r2SCAN gives a (001)-oriented surface of BC8 elemental silicon (10.0 Å thick hydrogen-passivated film) an ionization energy of 4.43 eV.
r2SCAN predicts that the (010) surface of monoclinic NaOH (space group P21/m) (5.1 Å film) has a slab thickness between the outermost nuclei of 4.562 Å and a min. internuclear distance of 0.960 Å.